At the r2SCAN level, the (010) facet of CoPS (#14) (8.0-Å-thick slab) shows an ionization energy of 5.03 eV.
According to PET-OMat-S (machine-learned potential), a neutral vacancy on the Si sublattice (next to 5 Ni, 2 Ru and 6 Si) in Ni3RuSi4 (#146) (32-atom supercell, elemental reference states) has a formation energy of 0.44 eV.